Calculated properties

HSE gives GaCdRbCs2Te4 (space group P2_12_12_1) a ΔHf of -0.96 eV atom⁻¹.